* Sc3Au2Al (space group #123): r²SCAN field gradient Vzz (Au) -4.61 ×10²¹ V/m², field gradient's asymmetry (Au) 0.00, quadrupole coupling size (Au) 61.0 MHz, highest NQR line (Au) 30.5 MHz